Computed values

[r²SCAN] CsZn4As3 (P4/mmm, tetragonal), neutral vacancy on the As sublattice (VAs) (4-fold site), 32-site supercell, all Δμ = 0 relative to the elemental phases: formation energy = 2.31 eV
[r²SCAN] TaVMo6 (P4/mmm, tetragonal), neutral vanadium antisite on the Mo site (site 1 of 3), 32-site supercell, all Δμ = 0 relative to the elemental phases: formation energy = -0.15 eV
[TPSSh] Cd5HgSe3Te3 (P3m1, trigonal), S incorporated on the Se sublattice (SSe) (site 1 of 3), substitution level 1/9: calculated widest gap near the Fermi level = 0.587 eV, calculated gap between filled and empty levels = 0.587 eV
[rVV10] GeSb2Te4 (R3m, rhombohedral), Ti incorporated on the Ge sublattice (TiGe), substitution level 1/7 (remark: doubtful: the moment doesn't fit the electron count, so bands are partly filled on this k-mesh): calculated widest gap near the Fermi level = 0.305 eV, calculated gap between filled and empty levels = 0.000 eV
[optPBE-vdW] Zr5Ti3N8 (Cmm2, orthorhombic): density of states within about 0.4 eV of the Fermi level = 0.396 states/eV per atom
[r²SCAN] Pt2GeSi2 (P-1, triclinic), neutral vacancy on the Si sublattice (VSi) (4-fold site), 30-site supercell, all Δμ = 0 relative to the elemental phases: formation energy = 1.90 eV
[r²SCAN] VCr2AlB4 (Pmmm, orthorhombic): lattice constant a = 2.935 Å, lattice constant b = 2.944 Å, lattice constant c = 8.064 Å
[r2SCAN+rVV10] CrSeI (P21/m, monoclinic), isolated sheet, N = 2 layers (remark: doubtful): mean electron effective mass = 0.48 m_e
[r²SCAN] LaNiAuSn2 (Cmme), Sb substituting for Sn (5-fold site), 1 in 12: substitution energy = -0.22 eV
[optPBE-vdW] Sc4IrCo2 (R-3m, rhombohedral): calculated band gap = 0.00 eV
[GGA-PBEsol] Na4CuAgCl6 (Cmmm, orthorhombic) (remark: doubtful: the cell and its end members may not have kept one structure): energy of mixing from Na2AgCl3 and Na2CuCl3 in the I4/mmm structure = -0.412 meV/atom
[r2SCAN+rVV10] AgNCO (P21/m, monoclinic), Cl incorporated on the O sublattice (ClO), substitution level 1/8: net spin moment of the cell = 0.958 μB, largest spin moment on one atom = 0.176 μB